{"compound": "rhombohedral NZr", "space_group": "R3m", "method": "DFT-r2SCAN", "ρλ along the c-axis [10⁻¹⁶ Ω m²]": 107.5}
{"compound": "rhombohedral Mo4Ti", "space_group": "R-3m", "system": "in the unit cell of CrMo4", "method": "DFT-PBEsol", "remark": "without LO-TO splitting", "top zone-centre optical mode [cm⁻¹]": 304}
{"compound": "cubic Fe4MgV", "space_group": "F-43m", "system": "in the unit cell of MgTiFe4", "method": "DFT (LDA)", "remark": "doubtful", "electronic DOS in a window of about ±0.2 eV centered on the Fermi energy [states/eV per atom]": 0.875, "spin polarization near the Fermi level [%]": -9.81, "largest atomic spin magnetic moment [μ_B]": 1.850}
{"compound": "monoclinic O3PdTe", "space_group": "P2_1/m", "system": "(001) biaxial strain, ε = +0.5%", "method": "rVV10", "E_strain [meV/atom]": 0.100, "average of the two in-plane principal stresses (tension taken as positive) [GPa]": 0.186}
{"compound": "BaZnGe", "space_group": "P63/mmc", "system": "+2.4% biaxial strain in the (0001) plane, other dimensions held", "method": "MACE-MPA-0 (machine-learned potential)", "softest optical mode frequency at q = 0 (negative if unstable) [cm⁻¹]": 56.80}
{"compound": "K2NaH2F", "space_group": "Cm", "system": "-2.4% biaxial strain in the (001) plane", "method": "DD-RSH-CAM", "theoretical direct band gap [eV]": 6.849}
{"compound": "HfNb2TaC4", "space_group": "P2/m", "method": "PET-OMat-S (machine-learned potential)", "softest optical mode frequency at q = 0 (negative if unstable) [cm⁻¹]": 94.55}
{"compound": "orthorhombic Al6As5Sb", "space_group": "Pmm2", "method": "PET-OMat-S+D3(BJ) (machine-learned potential)", "softest optical mode frequency at q = 0 (negative if unstable) [cm⁻¹]": 54.94, "orientation-averaged phonon thermal conductivity at 300 K [W/m-K]": 33.61, "average lattice thermal conductivity of the isotopically pure crystal at 300 K [W/m-K]": 33.84}